Compound & Space group & Theory & Result & observed \\
\hline
In2Ga3O7 & #11 & r2SCAN & ρ_calc 6.40 g cm⁻³; energy relative to the most stable decomposition products 84 meV per atom; cohesion energy 4.63 eV atom⁻¹ & - \\
NaLi2Ca3Mg3SbAs2Te3 & #129 & r2SCAN & ρ_calc 3.71 g cm⁻³; energy relative to the most stable decomposition products 34 meV per atom; cohesion energy 3.28 eV atom⁻¹ & - \\
Ru3V2O10 & #136 & r2SCAN & ρ_calc 6.17 g cm⁻³; energy relative to the most stable decomposition products 1 meV per atom; cohesion energy 5.55 eV atom⁻¹; density of states at the Fermi energy 0.27 per eV per atom & - \\
IrBe & #221 & r2SCAN & ρ_calc 15.48 g cm⁻³; energy relative to the most stable decomposition products -121 meV per atom; cohesion energy 6.04 eV atom⁻¹; density of states at the Fermi energy 0.57 per eV per atom & - \\
OsSi7 & #148 & r2SCAN & ρ_calc 4.98 g cm⁻³; energy relative to the most stable decomposition products 204 meV per atom; cohesion energy 5.08 eV atom⁻¹ & - \\
NaCl-type LaO & - & r2SCAN & ρ_calc 7.50 g cm⁻³; density of states at the Fermi energy 0.518 per eV per atom & - \\
La2Bi3Te & #99 & r²SCAN+rVV10 & ρ_calc 8.73 g cm⁻³; energy relative to the most stable decomposition products 83 meV per atom; cohesion energy 4.15 eV atom⁻¹; density of states at the Fermi energy 0.60 per eV per atom & - \\
CsFe3Te3 & #147 & r2SCAN & ρ_calc 5.59 g cm⁻³; energy relative to the most stable decomposition products 81 meV per atom; cohesion energy 3.45 eV atom⁻¹ & - \\
CaAgI3 & #12 & r2SCAN & ρ_calc 4.49 g cm⁻³; energy relative to the most stable decomposition products 20 meV per atom; cohesion energy 2.97 eV atom⁻¹ & - \\
Y5GeS4 & I4/m & PBEsol & ρ_calc 5.05 g cm⁻³; energy relative to the most stable decomposition products 2 meV per atom; density of states at the Fermi energy 0.34 per eV per atom & - \\
CsCl-type NiIn & - & r2SCAN & ρ_calc 9.54 g cm⁻³; energy relative to the most stable decomposition products 106 meV per atom; cohesion energy 3.64 eV atom⁻¹; density of states at the Fermi energy 0.43 per eV per atom & - \\
Na4Ni2Si23 & #131 & HSE06 & ρ_calc 2.65 g cm⁻³; energy relative to the most stable decomposition products 67 meV per atom & - \\
La4ThPo5 & #87 & r2SCAN & ρ_calc 8.43 g cm⁻³; energy relative to the most stable decomposition products 70 meV per atom; cohesion energy 4.57 eV atom⁻¹; density of states at the Fermi energy 0.81 per eV per atom & - \\
LaMoO3 & #62 & r²SCAN+U & ρ_calc 6.98 g cm⁻³; energy relative to the most stable decomposition products -72 meV per atom & - \\
CAsOF7 & Cm & r²SCAN+D4 & ρ_calc 2.98 g cm⁻³; energy relative to the most stable decomposition products 23 meV per atom & - \\
scheelite-type SrMoO4 & - & r2SCAN & ρ_calc 4.69 g cm⁻³; energy relative to the most stable decomposition products -256 meV per atom; cohesion energy 5.90 eV atom⁻¹ & density = 4.662 g/cm³ (298 K) \\
PtI2 & #58 & r2SCAN & ρ_calc 6.48 g cm⁻³; energy relative to the most stable decomposition products 34 meV per atom; cohesion energy 2.91 eV atom⁻¹ & PtI2 (P21/c): density = 7.65 g/cm³; PtI2 (phase not stated): cohesive energy = 2.87 eV per atom (heats of formation) \\
ZnSb2O4 & P42/mbc & r2SCAN & ρ_calc 5.68 g cm⁻³; energy relative to the most stable decomposition products -9 meV per atom; cohesion energy 4.01 eV atom⁻¹ & - \\
Si7Se12S2 & #82 & r2SCAN & ρ_calc 2.18 g cm⁻³; energy relative to the most stable decomposition products 30 meV per atom; cohesion energy 3.81 eV atom⁻¹ & - \\
GaSnVO5 & P-1 & r²SCAN+U & ρ_calc 5.11 g cm⁻³; energy relative to the most stable decomposition products 48 meV per atom & - \\
GeNb9O9Br20F & #8 & r2SCAN & ρ_calc 4.49 g cm⁻³; energy relative to the most stable decomposition products 27 meV per atom; cohesion energy 4.58 eV atom⁻¹ & - \\
BaMo3Te3 & #176 & r²SCAN+rVV10 & ρ_calc 7.39 g cm⁻³; energy relative to the most stable decomposition products 52 meV per atom; cohesion energy 4.69 eV atom⁻¹ & - \\
chalcopyrite CdGeP2 & I-42d & r2SCAN & ρ_calc 4.57 g cm⁻³; energy relative to the most stable decomposition products -18 meV per atom; cohesion energy 3.10 eV atom⁻¹ & density = 4.48 g/cm³ (chalcopyrite) \\
BaTl2O & P4/nmm & r2SCAN & ρ_calc 9.02 g cm⁻³; energy relative to the most stable decomposition products 42 meV per atom; cohesion energy 3.59 eV atom⁻¹; density of states at the Fermi energy 0.20 per eV per atom & - \\
TiGeF6 & #146 & r2SCAN & ρ_calc 3.08 g cm⁻³; cohesion energy 4.80 eV atom⁻¹ & - \\
Sn2OIF & #14 & r2SCAN & ρ_calc 5.10 g cm⁻³; energy relative to the most stable decomposition products 52 meV per atom; cohesion energy 3.69 eV atom⁻¹ & - \\
Ti6Si2N & #189 & PBEsol & ρ_calc 4.85 g cm⁻³; density of states at the Fermi energy 0.40 per eV per atom & - \\
Ga2Si2O7 & #2 & r2SCAN & ρ_calc 4.22 g cm⁻³; cohesion energy 5.74 eV atom⁻¹ & - \\
Ta8MoGa2Sn & #164 & r2SCAN & ρ_calc 14.29 g cm⁻³; energy relative to the most stable decomposition products 262 meV per atom; cohesion energy 6.48 eV atom⁻¹; density of states at the Fermi energy 1.00 per eV per atom & - \\
KHg2NbMo2Te2Se4 & #8 & r²SCAN+rVV10 & ρ_calc 7.08 g cm⁻³; energy relative to the most stable decomposition products 103 meV per atom; cohesion energy 3.67 eV atom⁻¹ & - \\
MgGe3O6 & P312 & r2SCAN & ρ_calc 4.55 g cm⁻³; energy relative to the most stable decomposition products 66 meV per atom; cohesion energy 4.97 eV atom⁻¹ & - \\
tetragonal PtS & - & r2SCAN & ρ_calc 10.10 g cm⁻³; energy relative to the most stable decomposition products -124 meV per atom; cohesion energy 4.86 eV atom⁻¹ & density = 10.254 g/cm³ (cooperite, X-ray), cohesive energy = 4.83 eV per atom \\